Q: What does EV93 give for LiLuNiSn in No. 216?
A: The theoretical band gap is 0.38 eV.

Q: What does TASK give for HCl in No. 62?
A: The hole mass (harmonic mean over directions) is 2.567 m_e.